Within r2SCAN+rVV10, sodium cerium actinium sulfide (Na$_{3}$Ce$_{2}$AcS$_{6}$) (space group C2/m) is found to have a n(Ce 5d) per atom summed over filled states of 1.7, a n(Ce 4f) per atom summed over filled states of 1.2, a normalized first moment of the occupied Ce 4f projected density of states about the VBM of -0.28 eV, a n(Ac 6d) per atom summed over filled states of 1.8, a n(Ac 5f) per atom summed over filled states of 0.4 and a normalized first moment of the occupied Ac 5f projected density of states about the VBM of -2.84 eV.
VBrCl$_{2}$ (space group P$\bar{1}$) was studied in r2SCAN+U+rVV10, where its E(VB) − E(VB−1) in the spin channel of the valence-band maximum equals 0.00 eV.